Calculated properties

r2SCAN predicts that Al3GaP6Sc2 in P31m has a mean electronic relative permittivity of 8.129 and a long-wavelength refractive index (mean over directions) of 2.851.
PBEsol gives CdPb2S3 in Immm (+4.5% biaxial strain in the (001) plane, other dimensions held) (remark: doubtful) a mean electronic relative permittivity of 13.63 and a long-wavelength refractive index (mean over directions) of 3.692.
r2SCAN gives AsF5Fr2O in I4mm a mean electronic relative permittivity of 2.169, a long-wavelength refractive index (mean over directions) of 1.473 and a birefringence (extraordinary less ordinary index) of 0.002.
PBEsol gives AsHfRh in F-43m (on the lattice of TiRhAs) (remark: doubtful) a mean electronic relative permittivity of 15.77 and a long-wavelength refractive index (mean over directions) of 3.970.
PBEsol predicts that CaO8Sn2Sr3 in Pm has a mean electronic relative permittivity of 4.040 and a long-wavelength refractive index (mean over directions) of 2.010.
PBEsol gives Na4GaI5 in C2/m a mean electronic relative permittivity of 4.184 and a long-wavelength refractive index (mean over directions) of 2.046.
LDA gives CsO4Rb2Tc in I-4 (remark: doubtful) a mean electronic relative permittivity of 3.497 and a long-wavelength refractive index (mean over directions) of 1.870.
r2SCAN predicts that GeO4Si in P1 has a mean electronic relative permittivity of 2.353 and a long-wavelength refractive index (mean over directions) of 1.534.
r²SCAN+D4 gives AlBaGaSe4 in Ama2 a mean electronic relative permittivity of 5.005 and a long-wavelength refractive index (mean over directions) of 2.237.
r2SCAN predicts that Cs2SnTe4Zn2 in C2/m (on the lattice of Cs2Cd2SnTe4) (remark: doubtful) has a mean electronic relative permittivity of 7.139 and a long-wavelength refractive index (mean over directions) of 2.672.
r²SCAN+D3(BJ) gives AlGa3P4 in Amm2 a mean electronic relative permittivity of 8.408 and a long-wavelength refractive index (mean over directions) of 2.900.
PBEsol gives GaInO7Zn4 in P63/mmc (+1% uniaxial strain along [1-100]) (remark: doubtful) a mean electronic relative permittivity of 4.811 and a long-wavelength refractive index (mean over directions) of 2.193.
r²SCAN+D3(BJ) predicts that BaI10La2Sr in C2 has a mean electronic relative permittivity of 4.697 and a long-wavelength refractive index (mean over directions) of 2.167.
r2SCAN gives Cs2NaInBr2Cl4 in I4/mmm a mean electronic relative permittivity of 2.865, a long-wavelength refractive index (mean over directions) of 1.692 and a birefringence (extraordinary less ordinary index) of 0.026.
PBEsol predicts that Cs4AuBr2Cl in P2/m has a mean electronic relative permittivity of 2.904 and a long-wavelength refractive index (mean over directions) of 1.704.
PBEsol predicts that Br3I2In5 in C2/m (remark: doubtful) has a mean electronic relative permittivity of 7.726 and a long-wavelength refractive index (mean over directions) of 2.780.